First-principles data

Ag₂NaPS₄ (space group I4̄2m), uniaxial strain ε = -1.2% along [001] by HSE06@PBE -> computed E_gap 2.84 eV
δ-niobium dihydride by GGA-PBEsol -> computed E_gap 0.00 eV